DFT results

Si on Hf's site near the interface of monoclinic HfO2(001) on amorphous SiO2, 5.8 Å from interface 1 on the m-HfO<sub>2</sub> side, 7-fold O-coordinated site; r2SCAN (remark: one site in one model; a metastable level in HSE06; its depth differs with its charge; the same calculation in HSE06 missed its lab check); (+1/0) charge transition level above the VBM of monoclinic HfO<sub>2</sub>: 0.16 eV